DFT results

HSE06 hybrid DFT predicts that oxygen vacancy (V_O) close to the interface between amorphous Y2O3 and amorphous SiO2 (5.6 Å deep in the a-SiO2 layer measured from interface 1, bonded to 2 Si) (remark: one site in one model; a metastable level; includes a wider rearrangement of the stack; an unsure charge correction; this method missed its lab check; includes rebonding) has a mass-weighted displacement ΔQ between the charge states (+2/+1) of 13.1 amu^½ Å. PBE0-D3(BJ)//ωB97X-D3(BJ) gives the MoH2(O)2···SiH3I product complex formed by gas-phase ligand exchange between MoH(O)2I and SiH4 (calculated as a singlet) (remark: not checked against measurements) an enthalpy at 298 K relative to the separated reactants of 18.8 kJ/mol. rev-vdW-DF2 gives the band of the bend of GeH bonded to three Ge (2 modes per cell) at the reacting site after the step Ge-H* + HfCl4 → Ge-HfCl3* + HCl on H-terminated Ge(100)-(2×1) (one H per dimer atom) (A_cell = 1.3 nm²) (remark: not checked against measurements; the product may have lower forms) an infrared intensity (per cell, field normal to the surface) of 0.8 km/mol. TASK on r2SCAN geometries predicts that SiGe (F-43m) with Be on 1.56% of the Si sites (3.7×10²⁰ cm⁻³) (ordered alloy, periodic array of neutral dopants, at the undoped r2SCAN lattice, no spin-orbit coupling) (remark: not checked against measurements) has a dopant scattering potential for holes (rms matrix element times cell volume, between states 0.49 Å⁻¹ apart and 0.26 eV from the band edge) of 72 eV Å³.